First-principles data

At the r2SCAN level, Nb3ZnC [Cmcm] shows a shear modulus of 91.4 GPa, a Young's modulus of 238 GPa, a Poisson ratio of 0.30, a density of 7.98 g/cm³, a hydrostatic bulk modulus of 197 GPa and a universal anisotropy index of 1.0.
At the r²SCAN+rVV10 level, orthorhombic AgCuSn2Te4 [Fmm2] shows a shear modulus of 11.8 GPa, a Young's modulus of 31.1 GPa, a Poisson ratio of 0.32, a density of 6.17 g/cm³, a hydrostatic bulk modulus of 17.5 GPa and a universal anisotropy index of 6.2.